First-principles data

r²SCAN0 predicts that Lu₂ZrO₅ [No. 63] has a high-frequency dielectric constant of 3.37, a frequency of the lowest Γ-point optical mode of 86 cm-1 and a highest optical phonon frequency for q → 0 including the nonanalytic term of 799 cm-1.
Boltzmann equation in r²SCAN gives BeGa2O4 [I-42d] (temperature: 300) a mean κ_lat at T = 300 K obtained by solving the phonon Boltzmann equation with r2SCAN force constants of 24.54 W m-1 K-1, a κ_lat along the lowest-conductivity axis (T = 300 K, r²SCAN) of 24.0 W m-1 K-1, a ratio of κL in the most conductive direction to that in the least conductive at 300 K (Boltzmann transport, r²SCAN) of 1.07, a mean ratio of phonon line width to phonon frequency at 300 K (DFT-BTE, r2SCAN) of 0.63 % and a proportion of κL due to wave-like phonon tunnelling at 300 K (Boltzmann equation, r2SCAN) of 1.48 %.